compound & case & method & remark & H dissociation energy to an interstitial site 8.4 Å into Si0.5Ge0.5, E_F at E_V of Si0.5Ge0.5 (positive if bound) [eV] \\
\hline
regular Si–Si bond with an extra H near the interface of SiO2 on Si0.5Ge0.5(001) strained to the silicon lattice & Si0.5Ge0.5 side of interface 1, d = 1.6 Å & HSE06 & one site in one model; not checked against measurements & 0.41 \\